First-principles data

tetragonal WAl (No. 123) by HSEsol → lowest zone-center optical phonon frequency (negative if imaginary) 195.9 cm⁻¹